Computed values

HSE06 hybrid DFT gives interstitial H in BN in F-43m (charge 0, spin 1/2, about C3v symmetry, nucleus: B with 1 H at 1.31 Å and 3 N at 1.51 Å, with the most spin) (remark: in a test radical the isotropic part was over 25% off the all-electron value) an isotropic ¹¹B hyperfine coupling a of 62.3 MHz and an axial ¹¹B hyperfine coupling b (A∥ = a + 2b) of 47.9 MHz.